hydroxylated wurtzite ZnO(0001), with 5.6 bridging OH per nm², Zn atom (in C2H5OZn; bonded to O, and to 2 O of the surface) of the adsorbed product of the step O-ZnEt* + N2O → O-Zn(OEt)* + N2 (earlier: ZnEt2 binds at O-H and loses Et as C2H6), coverage 0.92 per nm² by r2SCAN on r2SCAN+rVV10 geometries (remark: the slab has an unscreened polarization field; the product may have lower forms) -> Bader charge of Zn (ground state) 1.20 e, Bader charge of Zn (with the core hole, counting its charge) 1.76 e, adsorbate's gain of Bader electrons with the core hole (which overstates the charge transfer) 0.30